Computed values

We ran HSE on the (112̄0) YCuSi surface (space group P6̄m2) (d_slab = 12.2 Å) and found that its calculated energy gap is 0.00 eV.